r2SCAN+rVV10 gives the reaction AlCl3(g) → AlCl2* + Cl* (dissociative adsorption) at the two atoms of one dimer (bare Si and bare Si) on otherwise saturated H/Si(001)-(2×1) surface (lateral cell size 2.36 nm²) a length of the new Al-Si bond in the product of 2.41 Å and a length of the new Cl-Si bond in the product of 2.09 Å.